First-principles data

With r2SCAN+rVV10, we obtain for an α-In2Se3-type monolayer of AlGaSe3 (Se-Al-Se-Ga-Se from the bottom) (the polar form is the one with its fourfold metal below, uniform polarization reversal at fixed lattice, starting with the fourfold metal below and sixfold above, s is the path length over all atoms) (remark: not checked against measurements) an electric potential of the vacuum above relative to the vacuum below at s = 2.46 Å of 0.04 V, an electric potential of the vacuum above relative to the vacuum below at s = 2.79 Å of 0.38 V, an electric potential of the vacuum above relative to the vacuum below at s = 3.15 Å of 0.82 V, an electric potential of the vacuum above relative to the vacuum below at s = 3.47 Å of 1.26 V, an electric potential of the vacuum above relative to the vacuum below at s = 3.78 Å of 1.57 V and an electric potential of the vacuum above relative to the vacuum below at s = 4.12 Å of 1.71 V.